DFT results

- orthorhombic HfTi2GeO8 [Cmmm]: DFT-r2SCAN photon energy at which the absorption coefficient reaches 10 μm⁻¹ 3.531 eV, power reflection coefficient at 589 nm 18.12 %, n(589 nm) 2.482, Im(ñ) at 589 nm 0.000, n(193 nm) 2.500, Im(ñ) at 193 nm 1.054